Computed values

With SCAN+rVV10, we obtain for cubic GaZr₃ (Pm-3m) (constrained to the Zr₃Sn lattice) a density of states N(E) averaged over approximately EF ± 0.2 eV of 0.792 states/eV per atom and an average vF of 3.389 10⁵ m/s.